According to DFT-HSE06, Fe on Hf's site in monoclinic HfO2 in P21/c (net spin 4 μB at charge 0 and 5 μB at charge -1) (remark: the spin is unsure; the host also self-traps holes; from an extrapolated curve; such barriers missed their lab check, and real ones can be far lower) has a classical barrier for hole capture at charge state -1 (configuration-coordinate diagram) of 0.01 eV and a ΔEb for h⁺ capture (Marcus), initial charge state -1 of 0.03 eV.